Calculated properties

At the DFT (PBEsol) level, Sr2HfCrO6 [P4/mmm] shows a total magnetic moment per atom of 0.20 Bohr magnetons per atom.
At the PBE+D3(BJ) level, trigonal NbSn₂S₃Se₃ [P3m1, No. 156] (ε_biax = -4.5% in the (0001) plane) shows a perpendicular strain ε⊥ along the (0001) normal of 3.116 %.
At the PET-OMat-S (machine-learned potential) level, InAuSb2 [P3m1] shows a Voigt–Reuss–Hill shear modulus of 6.68 GPa, a polycrystalline Young's modulus (Hill) of 19.04 GPa, a second-order elastic constant C11 of 50.17 GPa, a second-order elastic constant C12 of 39.73 GPa, a second-order elastic constant C13 of 35.12 GPa and a second-order elastic constant C33 of 69.88 GPa.
According to DFT (PBEsol), orthorhombic titanium dioxide [Pca2₁, No. 29] (using the HfO₂ cell parameters) (remark: doubtful) has a ⟨dNN⟩ of 1.894 Å and a mean Ti-site bond distance (CN = 7) of 2.144 Å.